Calculated properties

compound	space group	case	theory	result
orthorhombic Ga2Rh3Y	Imma	-	r2SCAN	ρ_ph(300 K) along the most conductive axis 9.03 uOhm cm; resistivity anisotropy ρ_max/ρ_min 7.73; phonon-limited resistivity at 77 K from the Ziman formula (r2SCAN) 4.02 uOhm cm; temperature coefficient of the phonon-limited resistivity at 300 K in r2SCAN 0.352 % per K; τ_Drude (300 K, r2SCAN) 10.5 fs; Drude plasma frequency calculated with r2SCAN 4.68 eV
tetragonal CdAuPd2	P4/mmm	-	PBEsol	ρ_ph(300 K) along the most conductive axis 2.07 uOhm cm; resistivity anisotropy ρ_max/ρ_min 1.51; phonon-limited electrical resistivity at 77 K from the Ziman formula 0.50 uOhm cm; phonon-limited temperature coefficient of resistivity α (300 K) 0.350 % per K; electron mean free time in the Drude model at 300 K 47.8 fs; unscreened plasma energy ħω_p calculated with the PBEsol functional 6.19 eV
Mn3Co3Ge2P	P-62m	-	PBEsol	ρ_ph(300 K) along the most conductive axis 37.67 uOhm cm; average phonon-limited current spin polarization 75 %; magnitude of the average transport spin polarization (electron–phonon scattering only) 75 %; maximum current spin polarization in any direction (electron–phonon scattering only) 89 %
cubic perovskite RuBaO3	-	-	PBEsol	ρ_ph(300 K) along the most conductive axis 28.73 uOhm cm; average phonon-limited current spin polarization -73 %; magnitude of the average transport spin polarization (electron–phonon scattering only) 73 %; maximum current spin polarization in any direction (electron–phonon scattering only) 73 %
rhombohedral Zr5C4O	R-3m	-	r2SCAN	ρ_ph(300 K) along the most conductive axis 42.90 uOhm cm
Ca4ScN3	R-3m	spin-orbit: if heavy	r2SCAN	ρ_ph(300 K) along the most conductive axis 5.09 uOhm cm; resistivity anisotropy ρ_max/ρ_min 131.62; r2SCAN Ziman electron-phonon resistivity at 77 K, SOC-corrected where applicable 0.64 uOhm cm; r2SCAN phonon-limited temperature coefficient of resistivity α at 300 K with any correction for spin-orbit coupling 0.422 % per K; Drude relaxation time at 300 K (r2SCAN, with any spin-orbit correction) 90.3 fs; r2SCAN plasma energy including any spin-orbit correction 2.67 eV
SrAgAl4Si2	R-3m	spin-orbit: if heavy	r2SCAN	ρ_ph(300 K) along the most conductive axis 19.51 uOhm cm; resistivity anisotropy ρ_max/ρ_min 2.37; r2SCAN Ziman electron-phonon resistivity at 77 K, SOC-corrected where applicable 3.06 uOhm cm; r2SCAN phonon-limited temperature coefficient of resistivity α at 300 K with any correction for spin-orbit coupling 0.383 % per K; Drude relaxation time at 300 K (r2SCAN, with any spin-orbit correction) 16.9 fs; r2SCAN plasma energy including any spin-orbit correction 3.46 eV
orthorhombic Pt2K2Ge	C2221	-	r2SCAN	ρ_ph(300 K) along the most conductive axis 29.75 uOhm cm
rhombohedral Zn9Cu6Mg2Ca2	R-3m	-	PBEsol	ρ_ph(300 K) along the most conductive axis 11.84 uOhm cm; resistivity anisotropy ρ_max/ρ_min 1.09; phonon-limited electrical resistivity at 77 K from the Ziman formula 2.15 uOhm cm; phonon-limited temperature coefficient of resistivity α (300 K) 0.356 % per K; electron mean free time in the Drude model at 300 K 14.6 fs; unscreened plasma energy ħω_p calculated with the PBEsol functional 5.17 eV
InMoS2	R-3m	spin-orbit: if heavy	r2SCAN	ρ_ph(300 K) along the most conductive axis 46.74 uOhm cm; resistivity anisotropy ρ_max/ρ_min 53.70; r2SCAN Ziman electron-phonon resistivity at 77 K, SOC-corrected where applicable 16.78 uOhm cm; r2SCAN phonon-limited temperature coefficient of resistivity α at 300 K with any correction for spin-orbit coupling 0.337 % per K; Drude relaxation time at 300 K (r2SCAN, with any spin-orbit correction) 3.1 fs; r2SCAN plasma energy including any spin-orbit correction 4.80 eV
cubic BiSm	Fm-3m	-	PBEsol	ρ_ph(300 K) along the most conductive axis 21.81 uOhm cm; resistivity anisotropy ρ_max/ρ_min 1.00; phonon-limited electrical resistivity at 77 K from the Ziman formula 4.27 uOhm cm; phonon-limited temperature coefficient of resistivity α (300 K) 0.347 % per K; electron mean free time in the Drude model at 300 K 31.1 fs; unscreened plasma energy ħω_p calculated with the PBEsol functional 2.68 eV
α-MoSi2	I4/mmm	-	r2SCAN	ρ_ph(300 K) along the most conductive axis 11.62 uOhm cm